Simulation summary

Compound, Symmetry, Functional, Result
La₆Co₁₃In, No. 140, DFT (r2SCAN), nearest neighbours (Co–Co) 2.36 Å; nearest neighbours (La–Co) 3.05 Å; nearest neighbours (La–In) 3.41 Å
TmMo₂SbO₉, No. 15, DFT (r2SCAN), nearest neighbours (Mo–O) 1.73 Å; nearest neighbours (Sb–O) 2.00 Å; nearest neighbours (Tm–O) 2.26 Å
Ba2GdPaO6, Fm-3m, DFT (r2SCAN), nearest neighbours (Pa–O) 2.17 Å; nearest neighbours (Gd–O) 2.26 Å; nearest neighbours (Ba–O) 3.13 Å
HfNb11, Cmmm, DFT (r2SCAN), nearest neighbours (Nb–Nb) 2.81 Å; nearest neighbours (Hf–Nb) 2.93 Å
Li₄Cu₃MnO₈, No. 166, r2SCAN+U, nearest neighbours (Mn–O) 1.91 Å; nearest neighbours (Cu–O) 1.96 Å; nearest neighbours (Li–O) 2.06 Å
RbGd2CuTe4, Cmcm, r2SCAN+rVV10, nearest neighbours (Cu–Te) 2.62 Å; nearest neighbours (Gd–Te) 3.04 Å; nearest neighbours (Rb–Te) 3.49 Å
Hf₃Ni₂Ru, No. 123, DFT (r2SCAN), nearest neighbours (Hf–Ni) 2.72 Å; nearest neighbours (Hf–Ru) 2.78 Å
Ce₂VCdAs₂O₂, No. 115, DFT (r2SCAN), nearest neighbours (Ce–O) 2.36 Å; nearest neighbours (Cd–As) 2.66 Å; nearest neighbours (V–As) 2.66 Å
Nb₃Rh, No. 225, DFT (r2SCAN), nearest neighbours (Nb–Nb) 2.79 Å; nearest neighbours (Nb–Rh) 2.79 Å
La₃RhO₇, No. 63, DFT (r2SCAN), nearest neighbours (Rh–O) 1.96 Å; nearest neighbours (La–O) 2.32 Å
ordered Rb₀.₂K₀.₈Br, No. 71, r2SCAN+rVV10, nearest neighbours (K–Br) 3.26 Å; nearest neighbours (Rb–Br) 3.31 Å
BaCaF4, P4/mmm, DFT (r2SCAN), nearest neighbours (Ca–F) 2.43 Å; nearest neighbours (Ba–F) 2.62 Å
Cu₃CrF₈, No. 5, r2SCAN+U, nearest neighbours (Cr–F) 1.89 Å; nearest neighbours (Cu–F) 1.93 Å
Li₃Cr₂NpS₆, No. 12, DFT (r2SCAN), nearest neighbours (Cr–S) 2.45 Å; nearest neighbours (Li–S) 2.48 Å; nearest neighbours (Np–S) 2.73 Å
SrAgAuIn, R3m, DFT (r2SCAN), nearest neighbours (Au–In) 2.81 Å; nearest neighbours (Ag–In) 2.85 Å; nearest neighbours (Sr–Ag) 3.20 Å
LaScIr, No. 129, DFT (r2SCAN), nearest neighbours (La–Ir) 2.70 Å; nearest neighbours (Sc–Ir) 2.75 Å
Ca3Ni2O6, I4/mmm, r2SCAN+U, nearest neighbours (Ni–O) 1.88 Å; nearest neighbours (Ca–O) 2.25 Å
Zr₂CoRu, No. 123, DFT (r2SCAN), nearest neighbours (Zr–Co) 2.81 Å; nearest neighbours (Zr–Ru) 2.81 Å
Rb₂TlNi₂F₇, No. 139, r2SCAN+U, nearest neighbours (Ni–F) 2.00 Å; nearest neighbours (Rb–F) 2.85 Å; nearest neighbours (Tl–F) 2.89 Å
Cs2Np2O7, Pbam, r2SCAN+U, nearest neighbours (Np–O) 1.86 Å; nearest neighbours (Cs–O) 3.12 Å
TlHg₂InF₈, No. 2, DFT (r2SCAN), nearest neighbours (In–F) 2.05 Å; nearest neighbours (Hg–F) 2.12 Å; nearest neighbours (Tl–F) 2.65 Å
Fe₆CoPd₁₂, No. 148, DFT (r2SCAN), nearest neighbours (Fe–Pd) 2.63 Å; nearest neighbours (Co–Pd) 2.74 Å
MgRhSn₃, No. 12, DFT (r2SCAN), nearest neighbours (Rh–Sn) 2.64 Å; nearest neighbours (Mg–Rh) 2.65 Å
TmAgSn, No. 186, DFT (r2SCAN), nearest neighbours (Ag–Sn) 2.79 Å; nearest neighbours (Tm–Ag) 2.99 Å
BaAgSnTe₃, No. 11, r2SCAN+rVV10, nearest neighbours (Ag–Te) 2.85 Å; nearest neighbours (Sn–Te) 2.99 Å; nearest neighbours (Ba–Te) 3.50 Å
C₂₄H₁₈CuN₂O₈, No. 2, r2SCAN+rVV10, nearest neighbours (H–O) 1.00 Å; nearest neighbours (H–C) 1.08 Å; nearest neighbours (C–O) 1.27 Å; nearest neighbours (N–C) 1.34 Å; nearest neighbours (C–C) 1.38 Å; nearest neighbours (N–Cu) 1.97 Å
BaSrAuIn, No. 38, DFT (r2SCAN), nearest neighbours (Au–In) 2.90 Å; nearest neighbours (Sr–Au) 3.32 Å; nearest neighbours (Ba–In) 3.51 Å
Cs₂ZnV₃F₁₂, No. 166, r2SCAN+U, nearest neighbours (V–F) 1.96 Å; nearest neighbours (Zn–F) 2.02 Å; nearest neighbours (Cs–F) 3.17 Å
Sr3Ag7Sb4, C2/m, DFT (r2SCAN), nearest neighbours (Ag–Sb) 2.79 Å; nearest neighbours (Ag–Ag) 2.89 Å; nearest neighbours (Sr–Ag) 3.31 Å
C₁₀H₈AgCuN₅O₈, No. 2, r2SCAN+rVV10, nearest neighbours (O–H) 0.98 Å; nearest neighbours (C–H) 1.08 Å; nearest neighbours (C–O) 1.23 Å; nearest neighbours (O–N) 1.25 Å; nearest neighbours (C–N) 1.33 Å; nearest neighbours (Cu–O) 1.94 Å
YPdZnGa2, I-4m2, DFT (r2SCAN), nearest neighbours (Ga–Ga) 2.43 Å; nearest neighbours (Pd–Ga) 2.51 Å; nearest neighbours (Zn–Ga) 2.51 Å; nearest neighbours (Y–Ga) 3.18 Å
BaCo₄Ge₆, No. 121, DFT (r2SCAN), nearest neighbours (Co–Ge) 2.32 Å; nearest neighbours (Ba–Ge) 3.13 Å